Computed values

monoclinic ordered GeCd0.5Zn0.5O2 [Cm] / MACE-MPA-0 (machine-learned potential) / shear modulus (Hill average) 9.59 GPa / Young's modulus (Hill average) 24.63 GPa / Poisson's ratio (Hill average) 0.285 / longitudinal speed of sound in a polycrystal 2.523 km/s / transverse speed of sound in a polycrystal 1.384 km/s / elastic Debye temperature 182.1 K